Computed values

* rhombohedral Mn3WO6 (space group No. 148): r2SCAN+U, with HSE06's ε∞ static permittivity 29.5
* Ba6La2In4O15 (space group Cc): r²SCAN static permittivity 29.3
* orthorhombic CuMg2AlSe4 (space group No. 31): r²SCAN static permittivity 7.6
* NaCl-type BaO: HSEsol static permittivity 58.2; vs experiment: static permittivity 34 (at 248 and 333 K, 600 MHz)
* NdFeO3 (space group Pnma): r2SCAN, with HSE06's ε∞ static permittivity 29.6
* Ac3CoO6 (space group Cmc21): r2SCAN, with HSE06's ε∞ static permittivity 16.3
* olivine-type CaYGaO4 (space group Pnma): HSE06 static permittivity 10.6
* fergusonite LaNbO4 (space group C2/c): r²SCAN static permittivity 23.9; vs experiment: static permittivity 19.3 (microwave dielectric ceramic)
* Sr2Hf3O8 (space group C2/m): r²SCAN static permittivity 14.2
* BaYCuSe3 (space group Cmcm): r2SCAN+rVV10 static permittivity 14.3
* V2O3(SeO4)2 (space group C2/c): HSE06 static permittivity 11.3
* wolframite-type InTaO4: r²SCAN static permittivity 17.1